At the r2SCAN level, an O atom (bonded to 1 In, 1 Ga and 1 Zn; 3.83 Å from the defect) (the higher in shift of 2 such) at an O vacancy (charge +2; the missing O was bonded to 2 In and 1 Zn; nearest metals Zn at 2.0 Å, In at 2.5 Å, In at 2.6 Å, Zn at 2.8 Å and Zn at 3.0 Å) in a-InGaZnO4 (cooling rate 270 K/ps) (remark: not checked against measurements; a learned potential made the glass; includes a lasting rearrangement of the glass; without the cell's charged background, about 0.2 eV higher per unit of positive charge; with the core hole its sign may differ) shows a ΔEB(O 1s, initial state) with respect to the pristine-film O average of -0.24 eV and an O 1s BE shift (initial state only, same atom, defective minus pristine) of -0.41 eV.